{"compound": "Y3ONTe2", "space_group": "Pnma", "system": "at 600 K", "method": "r²SCAN", "median heat-carrier speed in the least thermally conductive direction [km s⁻¹]": 1.6, "median τph (heat carriers, lowest-κ direction) [ps]": 7.3}
{"compound": "AcHICl", "space_group": "R3m", "system": "at 600 K", "method": "r2SCAN+rVV10", "median heat-carrier speed in the least thermally conductive direction [km s⁻¹]": 1.1, "median τph (heat carriers, lowest-κ direction) [ps]": 35}
{"compound": "germanium(IV) selenide", "space_group": "Fdd2", "system": "at 300 K", "method": "r2SCAN+rVV10", "median heat-carrier speed in the least thermally conductive direction [km s⁻¹]": 0.79, "median τph (heat carriers, lowest-κ direction) [ps]": 6.3}
{"compound": "Ce3AgSiS7", "space_group": "P63", "system": "at 300 K", "method": "r²SCAN", "median heat-carrier speed in the least thermally conductive direction [km s⁻¹]": 1.7, "median τph (heat carriers, lowest-κ direction) [ps]": 15}
{"compound": "Ag2ZnF8", "space_group": "P21/c", "system": "at 300 K", "method": "r²SCAN", "median heat-carrier speed in the least thermally conductive direction [km s⁻¹]": 1.0, "median τph (heat carriers, lowest-κ direction) [ps]": 5.8}
{"compound": "MnGeS3", "space_group": "P21/c", "system": "at 300 K", "method": "r2SCAN+rVV10", "v_median of heat carriers along the axis of largest κ [km s⁻¹]": 2.3, "median τ of heat-carrying phonons along the κ_max direction [ps]": 9.6}
{"compound": "MgMnSi2O6", "space_group": "C2/c", "system": "at 300 K", "method": "r2SCAN+U", "median heat-carrier speed in the least thermally conductive direction [km s⁻¹]": 2.4, "median τph (heat carriers, lowest-κ direction) [ps]": 3.7}
{"compound": "YWN3", "space_group": "C2/c", "system": "at 300 K", "method": "r²SCAN", "median heat-carrier speed in the least thermally conductive direction [km s⁻¹]": 1.8, "median τph (heat carriers, lowest-κ direction) [ps]": 18}
{"compound": "Ba2NiTe4O10Cl2", "space_group": "P-1", "system": "at 600 K", "method": "r2SCAN+U", "median heat-carrier speed in the least thermally conductive direction [km s⁻¹]": 1.3, "median τph (heat carriers, lowest-κ direction) [ps]": 5.8}
{"compound": "CrNb2O6", "space_group": "C2/c", "system": "at 300 K", "method": "r2SCAN+U", "v_median of heat carriers along the axis of largest κ [km s⁻¹]": 2.8, "median τ of heat-carrying phonons along the κ_max direction [ps]": 7.0}
{"compound": "germanium(II) selenide", "space_group": "R-3m", "system": "at 600 K", "method": "r2SCAN+rVV10", "v_median of heat carriers along the axis of largest κ [km s⁻¹]": 1.7, "median τ of heat-carrying phonons along the κ_max direction [ps]": 5.2}
{"compound": "RbNb2PS10", "space_group": "Pc", "system": "at 300 K", "method": "r²SCAN", "median heat-carrier speed in the least thermally conductive direction [km s⁻¹]": 1.1, "median τph (heat carriers, lowest-κ direction) [ps]": 9.9}